Calculated properties

Crystal  Space group  Functional  Calculated bandgap [eV]
AgScGa  P63/mmc  HSE06  0.00